DFT results

According to HSE06, a Lu atom occupying a Sc lattice site (next to 5 As and 1 Te) in Sc4As3Te (Cmmm) (1 out of 16) has a N(E) within ~0.4 eV of E_F of 0.235 states/eV per atom.